compound & symmetry & case & theory & result \\
\hline
tetragonal intermetallic NiPd5Pt2 & No. 139 & - & r2SCAN meta-GGA & minimum Ni–Pd interatomic distance 2.70 Å; shortest Pd–Pd bond length 2.70 Å; shortest Pt–Pt bond length 2.74 Å \\
tetragonal BaAc2BeS5 (barium actinium beryllium sulfide) & No. 140 & - & r2SCAN meta-GGA & minimum Be–S interatomic distance 2.13 Å; minimum Ac–S interatomic distance 2.96 Å; minimum Ba–S interatomic distance 3.29 Å \\
Y3Mg2Pd3In & Amm2 & - & r2SCAN meta-GGA & intensity reflection coefficient at 450 nm 49 %; intensity reflection coefficient at 550 nm 54 %; intensity reflection coefficient at 633 nm 54 %; intensity reflection coefficient at 650 nm 54 % \\
C4H12CuN2O6 & C2/c & - & HSE06 hybrid DFT & magnitude of the largest Cu magnetic moment within atomic spheres 0.74 Bohr magnetons \\
cubic Li4InF7 (lithium indium fluoride) & No. 216 & - & r2SCAN meta-GGA & lithium electric field gradient (Vzz) 0.032 ×10²¹ V/m²; EFG asymmetry parameter η at the Li site 0.00; modulus of the lithium nuclear quadrupole coupling e²Qq/h 0.031 MHz; max. NQR freq. (Li) 0.016 MHz; indium electric field gradient (Vzz) 0.00 ×10²¹ V/m² \\
orthorhombic intermetallic Ni3Ir & No. 62 & - & r2SCAN with spin–orbit coupling & magnetocrystalline anisotropy constant 4.81 MJ/m³; magnetocrystalline anisotropy (MCA) 0.47 meV per magnetic atom; anisotropy field 18 T; dimensionless magnetic hardness (κ) 3.65; theoretical (BH)_max 90 kJ/m³; spin contribution to the magnetization 0.67 T \\
orthorhombic intermetallic HfNb11 & No. 65 & - & r2SCAN meta-GGA & G-modulus 24.4 GPa; modulus of elasticity in tension 69.7 GPa; ν 0.43; D_calc 9.06 g/cm³; bulk modulus under hydrostatic loading 165 GPa; universal elastic anisotropy (AU) 3.0 \\
tetragonal intermetallic Ti4MnIr & No. 123 & - & r2SCAN meta-GGA & unscreened intraband plasma energy 3.62 eV; lowest principal unscreened plasma frequency 1.47 eV; lowest plasmon energy ħω_pl 10.27 eV; solar absorptance αs (opaque) 42 %; T_vis of a 10 nm film 17 %; spectral width of the hyperbolic regime 0.00 eV \\
trigonal TaVGaC (tantalum vanadium gallium carbide) & No. 164 & - & r2SCAN meta-GGA & CIE 1976 lightness 75; a* 2; CIELAB b* -1; C* 3 \\
trigonal CsSnSbI6 & No. 149 & - & r2SCAN+rVV10 & number of 5p electrons per cesium atom in filled states 6.0; VBM-referenced center of mass of the occupied Cs 5p partial DOS -7.84 eV; number of 5s electrons per tin atom in filled states 2.0; VBM-referenced center of mass of the occupied Sn 5s partial DOS -5.05 eV; number of 5p electrons per tin atom in filled states 1.7; number of 5s electrons per antimony atom in filled states 2.0 \\
orthorhombic La3SnO6 (lanthanum tin oxide) & No. 36 & - & r2SCAN meta-GGA & minimum Sn–O interatomic distance 2.06 Å; minimum La–O interatomic distance 2.37 Å \\
Ca(AsF6)(BF4) & Pnma & - & r2SCAN meta-GGA & number of 2p electrons per fluorine atom in filled states 5.6; VBM-referenced center of mass of the occupied F 2p partial DOS -2.07 eV \\
tetragonal intermetallic Ti8CuAg3 & No. 123 & - & r2SCAN meta-GGA & Ti 3d PDOS at EF (states/eV/Ti atom) 0.58; Cu 3d PDOS at EF (states/eV/Cu atom) 0.072; Ag 4d PDOS at EF (states/eV/Ag atom) 0.039 \\
rhombohedral SrYS2 (strontium yttrium sulfide) & No. 166 & - & r2SCAN meta-GGA & CIE 1976 lightness 49; a* 43; CIELAB b* 40; C* 59 \\
orthorhombic TaNbMnB4 (tantalum niobium manganese boride) & No. 44 & - & r2SCAN meta-GGA & 400–700 nm absorption cross section per volume of a sphere in water in the small-particle limit 14 μm²/μm³; 700–1350 nm absorption cross section per volume of a sphere in water in the small-particle limit 4.7 μm²/μm³ \\
TlSb4F13 & I-4 & - & r2SCAN meta-GGA & average partial charge on thallium by Bader partitioning 0.94 e; average partial charge on antimony by Bader partitioning 2.24 e; average partial charge on fluorine by Bader partitioning -0.76 e \\
tetragonal Cs2AuF6 (cesium gold fluoride) & No. 139 & - & HSE06 hybrid DFT & theoretical band gap Eg 2.1 eV \\
tetragonal Ti2Ni2Sb (titanium nickel antimonide) & No. 127 & - & r2SCAN meta-GGA & titanium electric field gradient (Vzz) -4.42 ×10²¹ V/m²; EFG asymmetry parameter η at the Ti site 0.81; modulus of the titanium nuclear quadrupole coupling e²Qq/h 26.4 MHz; max. NQR freq. (Ti) 5.26 MHz; nickel electric field gradient (Vzz) 2.68 ×10²¹ V/m²; EFG asymmetry parameter η at the Ni site 0.61 \\
monoclinic Tl2CeCu2Se4 (thallium cerium copper selenide) & No. 12 & - & HSE06 hybrid DFT & theoretical band gap Eg 1.2 eV \\
monoclinic ordered Ba0.5Sr1.5Au & No. 12 & - & r2SCAN meta-GGA & net magnetic moment μ 0.0 μ_B/atom \\
monoclinic Ca3Rh2H (calcium rhodium hydride) & No. 15 & - & r2SCAN meta-GGA & CIE 1976 lightness 74; a* -1; CIELAB b* -1; C* 1 \\
orthorhombic Sc2CoSi (scandium cobalt silicide) & No. 38 & - & r2SCAN meta-GGA & maximum integrated spin magnetization within an atomic sphere 1.27 Bohr magnetons \\
monoclinic Ag2PbIrCl8 (silver lead iridium chloride) & No. 10 & 193Ir Mössbauer resonance & r2SCAN+rVV10 & isomeric shift of iridium referred to Ir metal -1.50 mm/s \\
TaVCo2 & P4/mmm & - & r2SCAN meta-GGA & imaginary dielectric function ε2 (interband only) at 3 eV 27; imaginary dielectric function ε2 (interband only) at 5 eV 13 \\
Cu4Au3Al2 & P-1 & - & r2SCAN meta-GGA & Cu 3d PDOS at EF (states/eV/Cu atom) 0.10; Au 5d PDOS at EF (states/eV/Au atom) 0.080; Al 3p PDOS at EF (states/eV/Al atom) 0.40 \\
melilite-type Ca2MgGe2O7 & - & - & r2SCAN shifted to the HSE06 gap & absorption threshold for vertical transitions at α = 1 μm⁻¹ 5.52 eV; theoretical absorption threshold measured from the band-gap energy 0.13 eV; absorption threshold for vertical transitions at α = 10 μm⁻¹ 6.05 eV; α at 589 nm (direct transitions only) 0.00 per μm; photovoltaic efficiency limit of a 0.5 μm film from direct optical transitions 0.0 % \\
orthorhombic Mn2O3F & No. 38 & - & HSE06 hybrid DFT & theoretical band gap Eg 0.3 eV \\
trigonal SrHgZnF6 (strontium mercury zinc fluoride) & No. 163 & - & r2SCAN meta-GGA & n-type DOS effective mass 0.67 m₀; NC (300 K) 1.4e+19 cm⁻³; energy separation to the next conduction band 0.66 eV; hole mass 7.4 m₀; m*_DOS,h 10 m₀; effective valence band density of states (300 K) 8.5e+20 cm⁻³ \\
Sc5CuZn4 & P4/mmm & - & r2SCAN meta-GGA & CIE 1976 lightness 74; a* 1; CIELAB b* 2; C* 2 \\
rhombohedral Na3Sc3VO8 (sodium scandium vanadium oxide) & No. 166 & - & HSE06 hybrid DFT & magnitude of the largest V magnetic moment within atomic spheres 0.81 Bohr magnetons \\
tetragonal Mg3Pt12Ge (magnesium platinum germanide) & No. 123 & - & r2SCAN meta-GGA & imaginary dielectric function ε2 (interband only) at 3 eV 16; imaginary dielectric function ε2 (interband only) at 5 eV 6.2 \\
orthorhombic intermetallic BaPtGa4 & No. 51 & - & r2SCAN meta-GGA & imaginary dielectric function ε2 (interband only) at 0.5 eV 36; imaginary dielectric function ε2 (interband only) at 0.75 eV 31; imaginary dielectric function ε2 (interband only) at 1 eV 30; imaginary dielectric function ε2 (interband only) at 1.25 eV 33; imaginary dielectric function ε2 (interband only) at 1.5 eV 26; imaginary dielectric function ε2 (interband only) at 2 eV 21 \\